Calculated properties

NH3-assisted aqueous reaction Si(OSiH3)3-NHSiH3 + H2O (Si–N cleavage, Si oxynitride cluster model), microsolvated by 3 extra waters, 1 mol/L etchant, associative route | ωB97M-V/SMD//B3LYP-D4 (remark: this method missed its lab check) | G_rel of the 4th TS (Si–N bond-breaking step, 25 °C, separated reactants as reference) 29.9 kJ mol⁻¹ | relative free energy of the product complex (PC) at 25 °C, with the sum of the isolated reactants set to zero -2.7 kJ mol⁻¹
aqueous cleavage of the Si-O bond of SiF3-OAl(OH)3⁻ (a cluster model of a silicate of Al) by HF with H3O⁺, microsolvated by 3 additional H2O, c(preassociated etchant) = 1 mol/L, associative path | PBE0-D3(BJ)/SMD//B3LYP-D4 (remark: this method missed its lab check; in ωB97M-V/SMD it lies below a neighboring minimum, so is no barrier from that side; includes the metal's uptake of water; the metal may hold too few waters; forms with a further bridge, which can be much lower, were left out) | ΔG(TS4) vs. separated reactants (H transfer, 25 °C) -32.1 kJ mol⁻¹
Si–N bond cleavage by F⁻ in the silicon nitride cluster model SiF3-NHSiH3 in aqueous solution, microsolvated by 6 extra waters, 1 mol/L etchant, associative route | LC-ωPBE-D3(BJ)/SMD//B3LYP-D4 (remark: this method missed its lab check; in ωB97M-V/SMD it lies below a neighboring minimum, so is no barrier from that side) | ΔG_TS4 relative to the sum of the isolated reactants (transfer of 2 H, T = 25 °C) -17.9 kJ mol⁻¹
HF2⁻-mediated Si–P bond cleavage in SiF3–PH2 in water, a cluster model of phosphorus-doped silicon, microsolvated by 3 extra waters, 1 mol/L etchant, associative route | r2SCAN-D4/SMD//B3LYP-D4 (remark: this method missed its lab check; in ωB97M-V/SMD it lies below a neighboring minimum, so is no barrier from that side) | G_rel of the 4th TS (Si–P bond-breaking step, 25 °C, separated reactants as reference) -104.9 kJ mol⁻¹
SiF3-N(SiH3)2 + H2O reaction in aqueous solution (Si–N cleavage, silicon nitride cluster model), in neat water with 4 additional explicit waters, associative route | ωB97M-V/SMD//B3LYP-D4 (remark: this method missed its lab check) | G_rel of the 4th TS (Si–N bond-breaking step, 25 °C, separated reactants as reference) 12.4 kJ mol⁻¹ | relative free energy of the product complex (PC) at 25 °C, with the sum of the isolated reactants set to zero -18.6 kJ mol⁻¹
reaction in water of the OH⁻ anion with the silicon nitride model compound Si(NH2)2(OH)-NHSiH3 to break the Si–N bond, microsolvated by 6 extra waters, 1 mol/L etchant, associative route | ωB97M-V/C-PCM//B3LYP-D4 (remark: this method missed its lab check) | ΔG(TS4) vs. separated reactants (H transfer, 25 °C) 43.6 kJ mol⁻¹ | Gibbs free energy of the fourth intermediate (adduct) relative to the separated reactants at 25 °C 38.6 kJ mol⁻¹ | relative Gibbs free energy of TS5 vs. separated reactants (Si–N cleavage with H transfer, 25 °C) 41.9 kJ mol⁻¹ | relative free energy of the product complex (PC) at 25 °C, with the sum of the isolated reactants set to zero -27.0 kJ mol⁻¹
reaction in which H2O2 in water oxidizes the indium–phosphorus bond of the InP model cluster In(OH)2(H2O)-PH2, 1 additional explicit water molecule(s), etchant 1 mol/L, stepwise oxidation | r2SCAN-D4/SMD//B3LYP-D4 (remark: this method missed its lab check; includes the metal's uptake of water; the metal may hold too few waters) | G_rel of the 4th TS (In–P bond-breaking step, 25 °C, separated reactants as reference) -278.6 kJ mol⁻¹ | relative free energy of the product complex (PC) at 25 °C, with the sum of the isolated reactants set to zero -306.3 kJ mol⁻¹
HF2⁻-mediated Ti–O bond cleavage in the Ti(OSiH3)2(OH)-OSiH3 cluster model of titanium silicate in aqueous solution, microsolvated by 3 extra waters, 1 mol/L etchant, metal binds the entering ligand first | PBE0-D3(BJ)/SMD//B3LYP-D4 (remark: this method missed its lab check; no saddle was found, so a constrained structure stands in for it; includes the metal's uptake of water; the metal may hold too few waters; forms with a further bridge, which can be much lower, were left out) | G_rel of the 4th TS (Ti–O bond-breaking step, 25 °C, separated reactants as reference) 9.9 kJ mol⁻¹
the aqueous cleavage of the Si-B bond of SiF3-BH3⁻ (a cluster model of boron-doped silicon) by OH⁻, 3 further explicit waters, etchant at 1 mol/L, associative path | ωB97M-V/C-PCM//B3LYP-D4 (remark: this method missed its lab check; in ωB97M-V/SMD it lies below a neighboring minimum, so is no barrier from that side; continuum solvation is poor at so high a charge) | G_rel of the 4th TS (Si–B bond-breaking step, 25 °C, separated reactants as reference) 4.6 kJ mol⁻¹
HF-induced splitting of the Si–N bond in a water-solvated silicon nitride cluster (SiF3-NHSiF3), microsolvated by 3 extra waters, 1 mol/L etchant, associative route | ωB97M-V/C-PCM//B3LYP-D4 (remark: this method missed its lab check) | free energy of the fourth transition state (Si–N bond breaking with hydrogen transfer) with respect to the isolated reactants at 25 °C -5.0 kJ mol⁻¹ | relative free energy of the product complex (PC) at 25 °C, with the sum of the isolated reactants set to zero -25.7 kJ mol⁻¹
the aqueous cleavage of the Si-O bond of SiF3-OSi(OH)3 (a cluster model of SiO2) by HF2⁻, 6 further explicit waters, etchant at 1 mol/L, associative path | ωB97M-V/C-PCM//B3LYP-D4 (remark: this method missed its lab check) | G_rel of the 4th TS (Si–O bond-breaking step, 25 °C, separated reactants as reference) -22.5 kJ mol⁻¹ | relative free energy of the product complex (PC) at 25 °C, with the sum of the isolated reactants set to zero -43.9 kJ mol⁻¹
Si–N bond cleavage by F⁻ in the silicon nitride cluster model SiF3-NHSiF3 in aqueous solution, microsolvated by 3 extra waters, 1 mol/L etchant, associative route | ωB97M-V/SMD//B3LYP-D4 (remark: this method missed its lab check) | G_rel of the 4th TS (Si–N bond-breaking step, 25 °C, separated reactants as reference) -49.9 kJ mol⁻¹ | relative free energy of the product complex (PC) at 25 °C, with the sum of the isolated reactants set to zero -71.5 kJ mol⁻¹
H3PO4-assisted hydrolysis of the Si-O bond of SiF3-OH in aqueous solution, microsolvated by 3 extra waters, 1 mol/L etchant, associative route | r2SCAN-D4/SMD//B3LYP-D4 (remark: this method missed its lab check) | G_rel of the 4th TS (Si–O bond-breaking step, 25 °C, separated reactants as reference) 24.3 kJ mol⁻¹ | relative free energy of the product complex (PC) at 25 °C, with the sum of the isolated reactants set to zero 0.9 kJ mol⁻¹
the aqueous cleavage of the Si-N bond of Si(NHSiH3)2F-NHSiH3 (a cluster model of silicon nitride) by water (helped by acetic acid), 3 further explicit waters, etchant at 1 mol/L, associative path | ωB97M-V/C-PCM//B3LYP-D4 (remark: this method missed its lab check) | G_rel of the 4th TS (Si–N bond-breaking step, 25 °C, separated reactants as reference) 25.5 kJ mol⁻¹ | relative free energy of the product complex (PC) at 25 °C, with the sum of the isolated reactants set to zero 3.0 kJ mol⁻¹
aqueous Si-O scission with F⁻ as the etching species (Si(OSiH3)F2-OSiH3 cluster for SiO2), microsolvated by 6 extra waters, 1 mol/L etchant, associative route | PBE0-D3(BJ)/SMD//B3LYP-D4 (remark: this method missed its lab check) | ΔG(TS4) vs. separated reactants (H transfer, 25 °C) 26.3 kJ mol⁻¹ | Gibbs free energy of the fourth intermediate (adduct) relative to the separated reactants at 25 °C 30.7 kJ mol⁻¹ | relative free energy ΔG of the Si–O bond-breaking transition state TS5 at 25 °C (separated reactants taken as zero) 35.6 kJ mol⁻¹ | relative free energy of the product complex (PC) at 25 °C, with the sum of the isolated reactants set to zero -3.8 kJ mol⁻¹
HF-induced splitting of the Si–N bond in a water-solvated silicon nitride cluster (SiF3-N(SiH3)2), microsolvated by 2 extra waters, 1 mol/L etchant, associative route | ωB97M-V/C-PCM//B3LYP-D4 (remark: this method missed its lab check; no saddle was found, so a constrained structure stands in for it) | G_rel of the 4th TS (Si–N bond-breaking step, 25 °C, separated reactants as reference) 5.3 kJ mol⁻¹
the aqueous cleavage of the Si-N bond of Si(OSiH3)(NH2)2-NHSiH3 (a cluster model of silicon oxynitride) by H2F3⁻, 3 further explicit waters, etchant at 1 mol/L, associative path | LC-ωPBE-D3(BJ)/SMD//B3LYP-D4 (remark: this method missed its lab check; in ωB97M-V/SMD it lies below a neighboring minimum, so is no barrier from that side) | ΔG(TS4) vs. separated reactants (H transfer, 25 °C) -48.0 kJ mol⁻¹